Computed values

Task: estimate the HSE06 hybrid DFT result for HgMoF$_6$ (Fm$\bar{3}$m) (remark: doubtful: it includes the strain energy of another functional's geometry).
Answer: E$_f$ -2.16 eV/atom

Task: estimate the HSE06 hybrid DFT result for Ca$_2$Zn$_4$AlSn$_3$ (C222).
Answer: E$_f$ -0.27 eV/atom

Task: estimate the BLYP result for RuNi$_3$Cu$_2$ (P3m1) (remark: doubtful: it includes the strain energy of another functional's geometry).
Answer: E$_f$ 0.16 eV/atom

Task: estimate the WC result for Rb2WBr2I4 (#139) (remark: doubtful: it includes the strain energy of another functional's geometry).
Answer: E$_f$ -0.95 eV/atom

Task: estimate the SCAN+rVV10 result for Sr$_3$Fe$_2$O$_4$Cl$_2$ (I4/mmm) (remark: doubtful: it includes the strain energy of another functional's geometry).
Answer: E$_f$ -2.48 eV/atom

Q: What does r2SCAN+rVV10 give for BeCo$_2$Si (P4/mmm)?
A: The E$_f$ is -0.45 eV/atom.

Task: estimate the revTPSS result for Mg$_2$BeZn$_2$Te$_5$ (I$\bar{4}$m2) (remark: doubtful: it includes the strain energy of another functional's geometry).
Answer: E$_f$ -0.55 eV/atom

Task: estimate the BLYP result for lacunar spinel Ti$_4$GaS$_8$.
Answer: E$_f$ -1.36 eV/atom

Task: estimate the DFT (PBEsol) result for K$_6$H$_2$ClF$_3$ (Cm).
Answer: E$_f$ -1.74 eV/atom

Task: estimate the DFT (PBEsol) result for TaNi$_3$ (Pm$\bar{3}$m).
Answer: E$_f$ -0.21 eV/atom

Task: estimate the r2SCAN meta-GGA result for ScMn$_2$Sn$_2$ (I4/mmm) (remark: not the ground state; doubtful).
Answer: E$_f$ -0.17 eV/atom

Q: What does PET-OMat-S (machine-learned potential) give for Zr$_3$As$_4$ (I$\bar{4}$3d)?
A: The E$_f$ is -0.90 eV/atom.